Calculated properties

Measurements on Pt3In (Pm-3m) find a = 3.99 Å (Cu3Au type) and a density of 18.33 g/cm³ (yixunite). r2SCAN gives Cu3Au-type Pt$_{3}$In an a of 4.014 Å, a D$_{calc}$ of 17.97 g/cc, an average nearest-neighbor distance ⟨d$_{NN}$⟩ of 2.838 Å and a minimum pair distance r$_{min}$ around Pt sites of 2.838 Å.